{"formula": "W2B(211) (I4/mcm) on a GeTe(100) (Fm-3m) substrate", "xc": "r2SCAN+rVV10", "remark": "this method failed a lab check: work of separation", "interfacial work of separation [J/m2]": 2.46}
{"formula": "Y3Ge4(001) (Cmcm) on a HfH2(101) (I4/mmm) substrate", "xc": "r2SCAN+rVV10", "interfacial work of separation [J/m2]": 1.89, "minimum interfacial distance [Å]": 2.28, "work function of Y3Ge4 minus that of HfH2 [eV]": 0.506}